Q: What does r2SCAN, against HSE06's band edges give for Mn_{Ga} in ZnGaAlO4 (Imma, #74)?
A: The donor ionisation energy (E_C − E_D) is 2.05 eV, the acceptor ionization energy is 4.09 eV and the min(E_T − E_V, E_C − E_T) for the deepest defect level is 2.05 eV.

Task: estimate the r2SCAN, against HSE06's band edges result for P_{i} in BaTi4O9 (Pmmn, #59).
Answer: donor ionisation energy (E_C − E_D) 0.63 eV, acceptor ionization energy 3.80 eV and min(E_T − E_V, E_C − E_T) for the deepest defect level 1.18 eV

Q: What does r2SCAN, against HSE06's band edges give for H_{i} in BaCaSi (Pnma, #62)?
A: The donor ionisation energy (E_C − E_D) is 0.24 eV, the min(E_T − E_V, E_C − E_T) for the deepest defect level is 0.24 eV, the acceptor ionization energy is 0.42 eV and the formation energy of H_i⁺ at the VBM is 0.09 eV.

Q: What does r2SCAN+rVV10, against HSE06's band edges give for Li_{Mg} in ordered Mg0.25Cd0.75S (P-43m, #215)?
A: The donor ionisation energy (E_C − E_D) is 2.36 eV, the acceptor ionization energy is 0.50 eV, the min(E_T − E_V, E_C − E_T) for the deepest defect level is 0.50 eV, the peak emission energy E_em of the defect is 1.50 eV and the defect capture barrier E_b (classical) is 0.80 eV.